Computed values

DFT-PBEsol gives WAu₄ [I4/m] (-2% uniaxial strain along [100]) a cell volume per atom of 17 Å^3/atom.

DFT-r2SCAN gives In₃Al₂NSb₄ [C2] a strong-absorption edge at α = 10 × 10⁴ cm⁻¹ of 1.360 eV, a reflectance at 589 nm of 38.36 %, a n(589 nm) of 3.865, an extinction coefficient at 589 nm of 1.189, a n(193 nm) of 1.019 and an extinction coefficient at 193 nm of 2.300.

PET-MAD-S 1.6 (machine-learned potential) predicts that Hg₃ZnSe₄ [Amm2] (remark: without LO-TO splitting) has a top zone-centre optical mode of 188 cm⁻¹.

WC predicts that BaAl₂ZrO₆ [R32] has a mh* (harmonic average over directions) of 1.027 m0.